Relaxed structures from a DFT study of one Kr atom in amorphous Nb2O5

They can include metastable forms, forms that only their symmetry keeps from distorting, and reference structures, such as a clean host or a free molecule. Many lattices were held, and may come from another functional. Learned potentials proposed many of the starting structures, and made any amorphous part.

A cell of the film with one added Kr (1 Kr, 30 Nb and 75 O atoms), relaxed in r2SCAN+rVV10:
106
Lattice="11.51 -0.0138 0.5725 -0.0095 10.7479 0.6406 0.5719 0.6494 11.3502" pbc="T T T"
Nb 3.218 1.628 0.405
O 10.002 1.43 0.719
O 5.407 5.462 0.669
Nb 2.365 6.668 0.762
O 10.349 5.413 0.881
Nb 5.699 3.293 1.017
Nb 10.049 7.333 0.981
O 3.77 3.314 1.184
O 3.977 7.729 1.368
O 7.435 2.589 1.496
O 0.686 6.994 1.628
O 1.984 1.083 1.706
Kr 0.811 3.791 1.717
O 8.183 10.555 1.925
Nb 8.922 1.679 2.238
O 3.103 5.711 2.219
O 6.344 7.551 2.484
Nb 6.666 9.524 2.515
O 5.791 4.506 2.75
Nb 4.906 6.331 2.688
O 9.821 7.593 2.894
O 9.427 3.374 2.966
O 0.858 9.373 3.044
O 10.756 0.882 3.108
Nb 0.877 0.515 3.169
O 5.397 2.164 3.326
O 5.452 10.435 3.488
O 8.193 5.828 3.738
O 8.288 0.992 3.898
Nb 11.622 7.764 3.93
O 2.937 0.36 3.964
O 4.174 7.732 3.997
O 7.805 9.033 4.068
O 0.875 2.108 4.313
Nb 4.6 0.662 4.433
Nb 9.129 4.332 4.526
O 1.26 6.93 4.514
Nb 5.594 3.681 4.576
O 4.983 5.592 4.646
O 10.89 4.792 4.717
Nb 8.426 7.436 4.714
O 7.388 3.299 4.98
O 4.125 2.535 5.236
O 10.18 8.099 5.318
O 1.733 4.477 5.462
O 0.442 10.226 5.488
O 6.448 0.552 5.743
O 6.726 7.344 5.712
Nb 4.84 7.403 5.689
Nb 8.274 1.217 5.8
O 9.728 2.776 5.785
O 4.756 9.409 5.836
Nb 11.69 3.327 6.045
O 8.837 5.891 6.168
Nb 1.3 6.107 6.329
O 5.486 3.941 6.641
O 4.18 0.652 6.667
O 3.258 6.592 6.661
O 0.405 7.732 6.773
O 9.367 10.585 6.915
O 0.551 2.557 7.11
Nb 4.434 2.553 7.274
O 11.113 5.152 7.273
Nb 10.917 9.32 7.279
O 7.836 1.917 7.572
Nb 5.414 9.865 7.679
O 2.827 3.208 7.848
O 4.963 7.939 7.796
Nb 9.321 5.854 8.008
O 9.426 8.017 8.133
O 7.187 9.565 8.218
O 8.535 4.248 8.42
O 1.645 5.919 8.351
Nb 3.351 6.82 8.749
O 2.494 8.591 8.664
O 5.513 2.265 8.828
Nb 1.343 2.429 8.907
O 11.577 9.898 8.902
O 4.763 5.55 8.994
O 1.903 0.626 9.145
Nb 7.351 2.841 9.127
O 7.708 6.594 9.132
O 4.819 10.119 9.435
O 10.445 5.978 9.583
Nb 8.23 8.687 9.553
O 11.054 1.51 9.658
Nb 1.368 9.54 9.803
O 0.5 3.856 9.879
Nb 6.077 6.375 10.162
O 8.958 10.242 10.198
O 8.333 1.909 10.305
O 2.768 2.775 10.335
O 6.727 4.396 10.432
O 4.32 7.547 10.4
O 6.58 8.292 10.482
O 2.373 6.155 10.648
Nb 11.9 5.693 10.656
Nb 9.924 0.738 10.819
O 11.924 7.83 10.805
O 2.597 9.12 11.277
Nb 4.892 9.653 11.275
O 9.083 7.989 11.416
O 5.81 2.244 11.691
O 11.126 9.927 11.844
O 4.049 11.168 11.861
O 6.481 10.237 12.103

A cell of the film with one added Kr (1 Kr, 30 Nb and 75 O atoms), relaxed in r2SCAN+rVV10:
106
Lattice="11.51 -0.0138 0.5725 -0.0095 10.7479 0.6406 0.5719 0.6494 11.3502" pbc="T T T"
Nb 3.156 1.662 0.378
O 5.224 5.41 0.642
O 9.878 1.477 0.717
Kr 8.129 4.788 0.731
Nb 2.321 6.698 0.83
Nb 5.626 3.27 1.014
O 10.738 5.582 0.974
Nb 10.269 7.51 1.054
O 3.75 3.3 1.266
O 3.944 7.721 1.377
O 7.241 2.28 1.614
O 1.788 1.459 1.682
O 0.798 7.206 1.738
O 8.226 10.395 1.925
O 3.038 5.674 2.247
Nb 8.813 1.564 2.287
O 6.313 7.476 2.43
Nb 6.662 9.442 2.506
O 5.786 4.485 2.747
Nb 4.851 6.288 2.685
O 1.09 9.554 2.727
Nb 0.856 0.53 3.029
O 9.345 3.275 2.964
O 10.006 7.842 2.972
O 10.681 0.804 3.074
O 5.329 2.137 3.328
O 5.502 10.417 3.489
O 8.368 5.856 3.68
O 2.925 0.314 3.846
O 8.252 0.888 3.984
O 4.184 7.716 3.993
Nb 11.645 8.173 4.107
O 7.746 8.927 4.086
Nb 4.565 0.613 4.408
O 0.798 1.853 4.505
Nb 9.137 4.281 4.517
O 1.175 6.998 4.495
Nb 5.56 3.639 4.577
O 4.943 5.552 4.642
O 10.933 4.624 4.669
Nb 8.407 7.376 4.791
O 7.37 3.286 4.941
O 0.307 9.717 5.03
O 4.084 2.471 5.234
O 1.728 4.455 5.417
O 10.064 8.009 5.487
Nb 4.839 7.378 5.69
O 6.42 0.578 5.829
O 9.695 2.75 5.813
O 6.723 7.229 5.769
O 4.807 9.392 5.813
Nb 8.291 1.218 5.858
Nb 11.703 3.289 6.013
O 8.791 5.722 6.196
Nb 1.301 6.114 6.276
O 5.465 3.868 6.625
O 3.264 6.601 6.64
O 4.108 0.571 6.658
O 0.512 7.761 6.839
O 9.45 10.623 6.946
O 0.459 2.73 7.187
O 11.119 5.238 7.235
Nb 4.397 2.481 7.253
Nb 10.892 9.24 7.273
O 7.835 1.917 7.621
Nb 5.434 9.868 7.677
O 2.805 3.192 7.792
O 4.999 7.952 7.772
Nb 9.292 5.788 8.045
O 9.508 8.032 8.178
O 7.219 9.526 8.241
O 1.677 5.921 8.344
O 8.567 4.196 8.533
O 2.572 8.655 8.563
Nb 3.369 6.867 8.743
O 11.704 10.03 8.712
O 5.479 2.185 8.798
Nb 1.32 2.504 8.909
O 4.777 5.593 8.927
O 1.923 0.713 9.115
O 7.719 6.599 9.112
Nb 7.286 2.796 9.181
O 4.904 10.158 9.474
O 10.445 5.973 9.615
Nb 8.256 8.693 9.596
O 11.053 1.561 9.67
Nb 1.441 9.599 9.71
O 0.536 3.906 9.979
Nb 6.049 6.386 10.156
O 9 10.26 10.181
O 2.833 2.878 10.274
O 4.377 7.603 10.34
O 8.27 1.865 10.354
O 6.604 4.367 10.384
Nb 11.969 5.755 10.624
O 6.677 8.254 10.582
O 2.411 6.222 10.654
O 11.962 7.951 10.691
Nb 9.934 0.765 10.823
O 2.648 9.155 11.166
Nb 4.813 9.698 11.303
O 9.289 8.135 11.522
O 5.722 2.264 11.584
O 11.271 10.045 11.823
O 3.919 11.174 11.994
O 6.4 10.265 12.126

A cell of the film with one added Kr (1 Kr, 30 Nb and 75 O atoms), relaxed in r2SCAN+rVV10:
106
Lattice="11.51 -0.0138 0.5725 -0.0095 10.7479 0.6406 0.5719 0.6494 11.3502" pbc="T T T"
Nb 3.228 1.682 0.316
O 3.72 3.489 0.525
O 5.479 5.55 0.72
Nb 2.324 6.715 0.713
O 5.175 1.558 0.846
Nb 5.686 3.334 1.022
Nb 10.05 7.096 1.047
O 8.012 0.105 1.324
O 3.914 7.774 1.375
O 9.884 9.153 1.354
O 7.469 2.872 1.507
O 0.679 7.083 1.566
O 2.053 1.299 1.676
O 3.011 5.689 2.105
Nb 8.951 1.848 2.151
O 6.241 7.554 2.565
Nb 6.637 9.567 2.558
O 5.397 4.37 2.744
Nb 4.827 6.347 2.686
O 10.791 0.957 2.845
O 9.528 3.475 2.948
Nb 0.861 0.554 3.022
O 9.866 7.115 3.023
O 0.817 9.421 2.958
O 5.547 2.038 3.55
O 5.415 10.299 3.624
O 8.38 1.116 3.832
O 8.014 8.964 3.79
O 2.901 0.437 3.945
O 7.975 5.713 3.896
Nb 11.586 7.785 3.918
O 4.004 7.677 4.007
O 0.83 2.208 4.073
O 1.252 6.957 4.448
Nb 4.548 0.661 4.533
Nb 5.579 3.668 4.645
Nb 9.194 4.321 4.58
O 5.131 5.66 4.649
O 10.935 4.846 4.702
Nb 8.393 7.382 4.683
O 7.388 3.265 5.001
O 4.07 2.61 5.295
O 10.164 8.165 5.275
Nb 0.305 3.36 5.377
O 1.795 4.54 5.368
O 0.361 10.32 5.353
Nb 8.16 1.204 5.715
Nb 4.797 7.425 5.653
O 6.735 7.564 5.661
O 9.778 2.838 5.803
O 4.576 9.383 5.911
O 8.913 5.936 6.194
O 6.591 10.909 6.195
Nb 1.291 6.137 6.293
O 3.272 6.603 6.639
O 4.492 0.72 6.655
O 5.513 3.992 6.702
O 0.398 7.735 6.689
O 0.864 2.426 6.904
O 9.347 10.655 6.907
Nb 10.883 9.362 7.158
O 11.174 5.088 7.287
O 7.404 1.943 7.411
Nb 4.485 2.61 7.371
Nb 5.549 9.77 7.669
O 5.053 7.875 7.812
O 2.904 3.282 7.922
Nb 9.364 5.838 8.031
O 9.458 8.016 8.136
O 1.69 5.86 8.29
O 7.3 9.544 8.32
O 2.436 0.561 8.441
O 8.537 4.254 8.434
Kr 10.049 1.768 8.496
O 2.488 8.512 8.606
Nb 3.379 6.821 8.733
O 11.652 9.921 8.71
Nb 1.462 2.132 8.791
O 4.794 5.546 9.046
O 5.345 2.437 9.094
Nb 7.247 2.848 9.115
O 7.751 6.579 9.166
O 4.937 10.1 9.394
O 10.547 6.092 9.569
Nb 8.32 8.594 9.621
Nb 1.476 9.706 9.696
Nb 0.483 5.445 9.905
O 11.868 3.656 10.111
Nb 6.095 6.38 10.203
O 8.001 1.792 10.297
O 2.543 2.564 10.284
O 11.843 0.585 10.356
O 4.329 7.553 10.405
O 9.103 10.111 10.383
O 6.755 4.397 10.482
O 6.612 8.29 10.492
O 2.295 6.231 10.569
O 11.777 8.337 10.981
O 2.657 9.245 11.165
Nb 4.92 9.656 11.244
O 9.092 7.697 11.444
O 4.152 11.253 11.708
O 10.384 2.237 11.824
Nb 9.915 11.248 11.758
O 11.231 5.899 12.143
O 6.498 10.192 12.138

A cell of the film with one added Kr (1 Kr, 30 Nb and 75 O atoms), relaxed in r2SCAN+rVV10:
106
Lattice="11.51 -0.0138 0.5725 -0.0095 10.7479 0.6406 0.5719 0.6494 11.3502" pbc="T T T"
Nb 3.161 1.731 0.32
O 5.177 1.604 0.424
O 9.932 1.489 0.637
O 5.357 5.475 0.672
Nb 2.26 6.676 0.85
Nb 5.65 3.315 1.031
O 10.462 5.367 1.022
O 3.706 3.409 1.089
Nb 10.123 7.281 1.145
O 3.907 7.736 1.387
O 7.415 2.642 1.477
O 1.818 1.433 1.6
O 0.681 7.091 1.73
O 8.159 10.57 1.909
Nb 8.901 1.735 2.192
O 3.038 5.691 2.268
O 6.291 7.554 2.491
Nb 6.663 9.521 2.487
O 5.733 4.534 2.748
Nb 4.834 6.361 2.686
O 1.091 9.503 2.694
Nb 0.861 0.503 2.946
O 10.738 0.846 2.931
O 9.464 3.386 2.943
O 9.937 7.786 3.033
O 5.437 2.186 3.313
O 5.52 10.445 3.516
O 3.039 0.451 3.717
O 8.272 5.875 3.695
O 8.381 1.039 3.886
O 4.097 7.77 4.017
O 7.803 9.011 4.032
Nb 11.597 8.171 4.128
Nb 4.648 0.701 4.386
O 0.751 1.94 4.354
Nb 9.116 4.335 4.517
O 1.136 6.996 4.494
Nb 5.572 3.732 4.574
O 4.971 5.646 4.644
O 10.896 4.731 4.718
Nb 8.347 7.434 4.774
O 7.363 3.305 4.929
O 4.136 2.574 5.227
O 1.699 4.488 5.437
O 9.998 7.978 5.544
O 11.682 9.703 5.504
Nb 4.769 7.446 5.7
Nb 8.293 1.194 5.783
O 9.682 2.814 5.814
O 6.673 7.387 5.766
O 4.677 9.448 5.879
Nb 11.661 3.302 5.965
O 8.694 5.724 6.2
O 6.644 11.002 6.24
Nb 1.288 6.126 6.289
O 5.5 4.046 6.639
O 4.595 0.795 6.694
O 3.227 6.607 6.674
O 0.595 7.866 6.794
Kr 1.943 10.88 6.934
O 9.517 10.688 6.963
O 0.401 2.732 7.138
Nb 4.485 2.655 7.309
O 11.072 5.331 7.252
Nb 10.802 9.17 7.326
O 7.614 1.911 7.506
O 2.76 3.095 7.738
Nb 5.554 9.825 7.683
O 4.929 7.959 7.819
Nb 9.266 5.788 8.01
O 9.472 7.946 8.157
O 7.288 9.44 8.263
O 1.601 5.91 8.369
O 8.592 4.152 8.492
O 2.406 8.568 8.749
Nb 3.291 6.846 8.789
O 5.415 2.415 8.95
Nb 1.271 2.457 8.881
O 4.704 5.538 9.008
O 11.359 9.748 9.004
Nb 7.315 2.823 9.133
O 7.676 6.549 9.131
O 1.782 0.64 9.237
O 4.923 10.138 9.443
O 10.985 1.479 9.6
O 10.375 5.934 9.658
Nb 8.245 8.583 9.699
Nb 1.261 9.552 9.89
O 2.77 2.862 10.208
Nb 6.015 6.353 10.166
O 8.26 1.84 10.282
O 8.87 10.173 10.332
O 6.698 4.39 10.45
O 4.296 7.559 10.395
O 11.974 3.823 10.487
O 6.602 8.252 10.552
Nb 11.861 5.681 10.686
O 2.319 6.151 10.723
Nb 9.907 0.72 10.82
O 11.885 7.805 10.899
O 2.566 9.142 11.274
Nb 4.764 9.697 11.288
O 9.148 7.928 11.561
O 11.121 9.927 11.9
O 3.929 11.225 11.87
O 6.358 10.241 12.13

A cell of the film with one added Kr (1 Kr, 30 Nb and 75 O atoms), relaxed in r2SCAN+rVV10:
106
Lattice="11.3899 -0.5111 0.0413 -0.4884 11.5831 0.5263 0.0426 0.534 10.9137" pbc="T T T"
O 10.326 0.434 0.416
O 10.019 6.996 0.733
Nb 0.531 8.385 0.666
O 2.512 4.614 0.812
O 0.792 6.495 0.84
O 3.29 2.194 0.92
O 7.394 7.185 0.859
O 7.722 0.009 0.978
O -0.077 3.825 0.997
Nb 3.03 6.406 1.029
Nb 10.355 5.002 1.127
O 4.846 6.304 1.116
O 8.457 4.733 1.2
Nb 6.581 5.288 1.273
Nb 3.217 10.029 1.259
Nb 1.65 3.037 1.49
O 5.059 9.666 1.553
O 2.462 8.278 1.685
O 5.795 3.689 1.755
Nb 9.317 -0.186 1.941
O 9.032 9.494 1.86
O 5.595 1.127 2.118
O 0.045 8.95 2.459
O 0.739 1.508 2.612
Nb 5.798 11.03 2.663
O 2.894 10.913 2.832
O 10.519 5.301 2.972
O 2.845 6.175 3.049
O 9.107 1.243 3.075
O 2.011 3.624 3.205
O 6.527 5.842 3.161
O 8.576 7.568 3.318
Nb 5.389 2.64 3.422
O 7.353 10.344 3.648
Nb 10.081 8.537 3.768
O 10 10.471 4.038
O 4.509 4.163 4.106
O 7.033 2.622 4.216
Nb 0.468 0.77 4.28
O 4.071 1.499 4.272
Nb 2.758 4.986 4.391
Nb 7.25 6.82 4.536
O 5.098 10.788 4.517
O 9.852 3.432 4.671
O 5.747 8.265 4.669
Nb 3.065 10.673 4.84
Nb 10.517 5.233 4.938
O 1.126 10.822 4.898
Nb 8.808 1.929 4.987
O 10.719 7.268 4.964
O 3.293 8.892 5.017
O 0.966 5.349 5.064
O 8.548 5.702 5.207
O 7.685 0.251 5.258
O 10.359 0.834 5.36
O 1.639 1.602 5.534
O 8.168 8.594 5.615
Nb 6.769 10.104 5.588
O 3.54 6.202 5.839
Nb 4.594 7.799 6.211
Nb 3.385 1.622 6.32
O 3.082 3.725 6.283
O 6.302 6.645 6.319
O 5.34 2.097 6.559
O 3.245 11.339 6.618
O 8.193 2.42 6.765
O 10.403 4.881 6.903
O 5.4 9.508 6.922
O 10.306 9.112 7.229
O 5.618 4.375 7.523
O 3.065 8.424 7.451
O 7.692 10.099 7.528
Nb 3.827 4.912 7.579
Nb 8.565 8.322 7.582
Nb 6.59 2.412 7.844
O 8.497 6.381 7.916
O 4.663 6.642 8.084
O 6.724 0.493 8.236
O 3.134 1.645 8.17
O 1.414 10.57 8.207
Kr 1.361 6.022 8.296
Nb 6.587 6.017 8.411
O 11.183 0.068 8.478
Nb 9.533 4.539 8.485
O 7.686 4.09 8.645
O 6.816 8.036 8.626
Nb -0.317 10.221 8.846
O 10.286 2.806 8.94
Nb 6.202 10.2 8.904
Nb 2.618 9.24 8.984
O 3.43 4.135 9.174
O 9.253 8.68 9.353
O 4.373 9.959 9.441
O 5.533 2.55 9.519
O 0.63 8.611 9.494
Nb 11.205 1.416 9.744
O 10.19 5.387 9.938
Nb 3.745 2.273 10
O 6.374 5.73 10.189
O 2.97 7.77 10.229
O 1.48 2.438 10.272
O 7.292 10.082 10.375
O 4.103 0.523 10.554
O 1.868 10.317 10.828
O 10.723 9.824 10.876
Nb 8.675 8.919 11.282

A cell of the film with one added Kr (1 Kr, 30 Nb and 75 O atoms), relaxed in r2SCAN+rVV10:
106
Lattice="11.3899 -0.5111 0.0413 -0.4884 11.5831 0.5263 0.0426 0.534 10.9137" pbc="T T T"
O 10.078 0.35 0.288
O 3.235 2.228 0.836
O 10.06 7.071 0.821
O 7.412 7.317 0.831
Nb 0.558 8.49 0.786
O 2.589 4.691 0.876
O 0.865 6.581 0.949
O 7.385 -0.171 1.016
O -0.033 3.915 1.107
Nb 10.404 5.094 1.222
Nb 3.03 6.443 1.198
O 4.875 6.425 1.22
O 8.518 4.933 1.336
Nb 6.607 5.455 1.284
O 2.502 8.495 1.435
O 4.931 9.664 1.407
Nb 1.65 3.047 1.529
O 5.816 3.815 1.715
Nb 8.975 -0.228 1.874
O 9.032 9.523 1.885
O 5.592 1.155 2.247
O 0.753 1.554 2.582
O 0.132 9.055 2.551
Nb 5.334 10.914 2.823
O 9.011 1.236 3.029
O 10.633 5.367 3.07
O 2.79 6.371 3.118
O 3.309 10.714 3.127
O 2.085 3.683 3.218
O 6.64 5.898 3.198
Nb 5.475 2.769 3.357
O 8.726 7.574 3.35
O 7.124 10.309 3.641
Nb 10.161 8.594 3.879
O 4.578 4.33 4.019
O 9.896 10.5 4.082
Nb 0.383 0.776 4.224
O 7.102 2.813 4.174
O 4.105 1.825 4.35
Nb 2.86 5.038 4.404
Nb 7.421 6.814 4.578
O 5.838 8.224 4.663
O 9.962 3.476 4.771
O 5.017 10.745 4.801
Nb 8.812 2.002 4.936
Nb 2.944 10.473 4.941
O 1.032 10.795 4.883
Nb 10.661 5.269 5.017
O 1.087 5.401 5.122
O 10.818 7.326 5.068
O 7.67 0.333 5.202
O 10.336 0.878 5.339
O 8.688 5.699 5.285
O 1.581 1.656 5.425
O 3.2 8.733 5.505
O 8.244 8.621 5.625
Nb 6.796 10.177 5.603
O 3.766 6.207 5.752
Nb 3.331 1.734 6.173
Nb 4.795 7.775 6.185
O 3.032 3.861 6.317
O 6.491 6.603 6.344
O 5.306 2.292 6.572
O 3.118 11.466 6.595
O 8.123 2.427 6.689
O 10.675 5.021 7.05
O 5.478 9.494 6.982
O 10.42 9.218 7.242
O 7.803 10.208 7.479
Nb 8.691 8.385 7.578
Nb 3.558 5.118 7.651
Nb 6.546 2.593 7.805
O 5.433 4.581 7.765
O 1.531 9.575 7.832
O 2.078 6.433 7.87
O 8.661 6.49 7.995
O 4.689 6.928 8.019
O 3.025 1.707 8.095
O 6.738 0.626 8.213
O 7.711 4.288 8.346
O 0.116 0.47 8.384
Nb 6.644 6.108 8.396
Nb 9.655 4.595 8.491
O 6.987 8.131 8.63
O 10.274 2.746 8.838
Nb 1.964 8.028 8.806
Nb -0.103 10.154 8.869
Nb 6.371 10.352 8.856
O 3.161 4.154 9.166
O 9.412 8.868 9.34
O 5.356 2.535 9.463
O 0.28 8.137 9.547
O 4.61 9.912 9.514
Nb 11.115 1.326 9.712
Nb 3.585 2.308 9.867
O 10.237 5.305 10.037
O 6.479 5.839 10.202
O 3.147 7.782 10.243
O 1.684 10.023 10.266
O 7.467 10.241 10.321
O 1.282 2.44 10.364
O 3.776 0.431 10.49
Kr 7.923 2.943 10.932
O 10.798 9.856 10.93
Nb 3.563 10.202 11.052
Nb 8.747 9.009 11.267

A cell of the film with one added Kr (1 Kr, 30 Nb and 75 O atoms), relaxed in r2SCAN+rVV10:
106
Lattice="11.3899 -0.5111 0.0413 -0.4884 11.5831 0.5263 0.0426 0.534 10.9137" pbc="T T T"
O 10.447 0.466 0.472
Nb 0.538 8.402 0.636
O 2.849 2.075 0.735
O 10.021 7.017 0.714
O 0.794 6.509 0.834
O 7.406 7.222 0.836
O 2.568 4.629 0.933
O 7.734 0.099 0.975
O -0.06 3.852 1.021
Nb 3.033 6.435 1.045
Nb 10.342 5.044 1.13
O 4.852 6.393 1.112
O 8.446 4.775 1.187
Nb 6.588 5.382 1.24
Nb 3.198 10.07 1.28
Nb 1.595 3.099 1.635
O 5.037 9.73 1.614
O 5.756 3.773 1.74
O 2.449 8.302 1.683
O 9 9.543 1.821
Nb 9.342 -0.129 1.926
O 5.579 1.224 2.196
O 0.032 8.984 2.42
O 0.689 1.581 2.75
Nb 5.797 11.133 2.659
O 2.784 10.923 2.857
O 10.505 5.3 2.967
O 9.119 1.258 3.101
O 6.545 5.903 3.134
O 2.872 6.229 3.076
O 2.14 3.609 3.333
O 8.582 7.595 3.298
Nb 5.485 2.834 3.431
O 7.32 10.397 3.641
Nb 10.091 8.549 3.753
O 9.974 10.478 4.017
O 7.134 2.768 4.202
O 4.617 4.325 4.186
O 4.109 1.734 4.291
Nb 0.428 0.734 4.353
Nb 2.799 5.057 4.427
Nb 7.258 6.854 4.53
O 5.015 10.767 4.481
O 9.925 3.413 4.695
O 5.727 8.262 4.69
Nb 2.989 10.506 4.802
O 10.727 7.272 4.935
O 1.061 10.745 4.932
Nb 8.82 1.948 5.03
Nb 10.524 5.233 4.958
O 3.24 8.742 4.982
O 0.978 5.407 5.06
O 7.592 0.31 5.237
O 8.548 5.718 5.189
O 10.312 0.779 5.42
O 1.626 1.566 5.564
O 8.141 8.618 5.585
Nb 6.73 10.147 5.562
O 3.511 6.212 5.922
Nb 3.454 1.638 6.13
O 3.092 3.726 6.289
O 6.306 6.645 6.329
Nb 4.608 7.799 6.25
O 5.422 2.122 6.519
O 3.228 11.329 6.491
O 8.24 2.444 6.791
O 10.395 4.888 6.911
O 5.368 9.535 6.906
O 10.3 9.009 7.173
O 5.592 4.387 7.544
Nb 8.523 8.307 7.549
O 3.069 8.462 7.463
O 7.669 10.106 7.486
Nb 3.799 4.909 7.607
Nb 6.583 2.414 7.866
O 8.479 6.372 7.912
O 3.332 1.548 8.049
O 4.655 6.642 8.107
O 6.743 0.493 8.232
O 1.386 10.609 8.213
Kr 1.347 6.042 8.304
Nb 6.577 6.006 8.404
Nb 9.523 4.5 8.489
O 6.791 8.048 8.611
O 7.662 4.102 8.662
Nb -0.354 10.189 8.767
O 10.242 2.765 8.935
Nb 6.199 10.208 8.889
O 10.322 11.5 8.863
Nb 2.608 9.27 8.999
O 3.365 4.112 9.192
O 9.23 8.668 9.316
O 4.372 9.989 9.436
O 5.468 2.536 9.464
O 0.629 8.614 9.486
Nb 11.085 1.249 9.612
O 1.441 2.068 9.676
Nb 3.63 2.19 9.824
O 10.18 5.356 9.936
O 6.35 5.755 10.189
O 2.959 7.796 10.231
O 7.298 10.105 10.361
O 4.14 0.556 10.618
O 10.723 9.848 10.827
O 1.883 10.343 10.82
Nb 8.69 8.967 11.25

A cell of the film with one added Kr (1 Kr, 30 Nb and 75 O atoms), relaxed in r2SCAN+rVV10:
106
Lattice="11.3899 -0.5111 0.0413 -0.4884 11.5831 0.5263 0.0426 0.534 10.9137" pbc="T T T"
O 10.082 0.439 0.504
O 7.407 7.311 0.737
O 10.121 7.237 0.808
Nb 0.627 8.638 0.766
O 3.245 2.275 0.888
Nb 10.503 5.091 0.853
O 7.262 0.019 1.013
O 0.047 3.933 0.988
O 2.592 4.745 0.963
O 8.593 4.921 1.01
O 0.886 6.685 0.956
Nb 6.679 5.366 1.177
O 4.9 6.337 1.337
Nb 3.065 6.46 1.351
O 5.009 9.56 1.528
Nb 1.668 3.037 1.58
O 2.497 8.52 1.565
O 5.955 3.726 1.659
O 8.937 9.59 1.806
Nb 8.853 -0.115 1.872
O 0.112 9.53 2.3
O 5.507 1.201 2.414
O 0.742 1.578 2.655
O 10.544 5.24 2.812
Nb 5.27 10.957 2.86
O 8.84 1.264 3.093
O 6.772 5.741 3.135
O 3.272 10.718 3.148
O 2.743 6.388 3.243
O 2.075 3.678 3.257
O 8.456 7.712 3.27
Nb 5.476 2.873 3.394
Nb 10.02 8.72 3.53
O 7.058 10.339 3.634
O 4.519 4.423 3.978
O 9.84 10.549 4.098
Nb 0.365 0.771 4.277
O 7.019 2.885 4.331
O 10.805 7.359 4.397
O 4.078 1.964 4.453
O 9.816 3.397 4.496
Nb 2.768 5.023 4.518
Nb 7.358 6.797 4.5
Nb 10.506 5.124 4.649
O 5.786 8.164 4.637
O 4.976 10.698 4.822
O 1.022 10.804 4.92
Nb 8.726 1.936 5.023
O 0.935 5.314 5.045
Nb 2.912 10.435 4.971
O 7.569 0.334 5.245
O 8.793 5.833 5.216
O 10.29 0.903 5.373
O 1.561 1.651 5.48
O 3.173 8.7 5.545
Nb 6.763 10.141 5.599
O 8.151 8.599 5.656
O 3.615 6.208 5.886
Nb 3.336 1.746 6.2
Nb 4.782 7.72 6.198
O 6.43 6.498 6.284
O 3.007 3.866 6.413
O 3.117 11.473 6.576
O 5.302 2.286 6.656
O 8.186 2.451 6.819
O 10.364 4.368 6.915
Kr 0.116 7.39 6.868
O 5.459 9.441 6.978
O 10.347 9.459 7.171
O 7.766 10.222 7.464
Nb 8.673 8.389 7.582
O 5.495 4.553 7.799
Nb 3.618 5.093 7.775
Nb 6.535 2.583 7.9
O 8.594 6.483 7.851
O 1.648 9.69 7.916
O 4.763 6.915 8.038
O 0.357 0.552 8.113
O 6.71 0.612 8.217
O 3.153 1.65 8.195
O 2.272 6.44 8.282
Nb 6.717 6.095 8.358
Nb 9.682 4.033 8.497
O 7.744 4.182 8.617
O 7 8.137 8.623
Nb -0.084 10.276 8.704
Nb 6.354 10.356 8.842
O 10.303 2.31 9.039
Nb 2.111 8.165 8.957
O 3.239 4.084 9.254
O 9.485 8.796 9.308
O 4.616 9.935 9.546
O 5.472 2.534 9.58
O 0.408 8.329 9.661
O 10.396 5.184 9.821
Nb 11.239 0.851 9.894
Nb 3.678 2.221 9.937
O 6.389 5.871 10.163
O 7.503 10.295 10.275
O 1.373 2.094 10.448
O 3.266 7.975 10.412
O 1.777 10.207 10.422
O 4.025 0.433 10.673
O 10.752 10.284 10.726
Nb 8.713 9.019 11.201
Nb 3.655 10.162 11.175
